crystal; symmetry; functional; calculated electronic band gap [eV]
CsAcTe2; P63/mmc; hybrid DFT (HSE06); 2.63